We ran r2SCAN, quasi-harmonic to first order on Al3 Ti2 Zn3 (space group Pmmm) and found that its mean linear thermal expansion at 300 K by r2SCAN is 11.5 10⁻⁶/K, its mean linear thermal expansion from 300 to 1000 K by r2SCAN is 12.5 10⁻⁶/K, its mean Grüneisen parameter at 300 K by r2SCAN is 1.56 and its thermal pressure coefficient at 300 K by r2SCAN is 3.92 MPa/K. We ran r2SCAN, quasi-harmonic to first order on Ca6 O8 Zr1 (space group Fm-3m) and found that its mean linear thermal expansion at 300 K by r2SCAN is 11.3 10⁻⁶/K, its mean linear thermal expansion from 300 to 1000 K by r2SCAN is 12.6 10⁻⁶/K, its mean Grüneisen parameter at 300 K by r2SCAN is 1.52 and its thermal pressure coefficient at 300 K by r2SCAN is 3.55 MPa/K.